{"formula": "amorphous SiO2 with 4.1 OH per nm²", "case": "band of the torsion of OH bonded to Si (one mode per cell) at the reacting site after the step O-H* + Si(nPr)(OMe)3 → O-Si(nPr)(OMe)2* + MeOH, 1.5 nm² cell", "xc": "r2SCAN+rVV10", "remark": "one small patch, and a learned potential made the glass; the product may have lower forms; less sure, as it couples to atoms that were held", "assigned motion's contribution to the vibrational band [%]": 52}
{"formula": "ZnInGaO4", "sg": "No. 160", "case": "indium-site calcium (Ca_In), modeled as ordered, 1 x 10^20 defects per cm^3 of charge -1, ignoring phonon scattering by free carriers, mean over all directions", "xc": "PBEsol (partly with r2SCAN force constants) + T-matrix and Boltzmann transport", "remark": "the same calculation in r2SCAN missed its lab check on dopants that give free carriers; the defect's scattering is probably a little low; the real, disordered material conducts heat much less well", "phonon thermal conductivity at 300 K with mean free paths limited to 20 nm by boundary scattering [W/(m K)]": 5.18, "phonon thermal conductivity at 300 K with mean free paths limited to 100 nm by boundary scattering [W/(m K)]": 9.10, "phonon thermal conductivity at 300 K with mean free paths limited to 1000 nm by boundary scattering [W/(m K)]": 15.3}